Simulation summary

At the PBE0@PBE level, 2H-S2Sn (-0.5% biaxial strain in the (0001) plane) shows a calculated smallest direct gap of 3.415 eV. Experimentally, unstrained S2Sn (CdI2 type (C6), P-3m1) has a smallest direct gap of 2.88 eV (direct transition, optical absorption). At the GGA-PBEsol level, hexagonal AlCMo2 (P-6m2, #187) shows a formation energy of -0.12 eV per atom.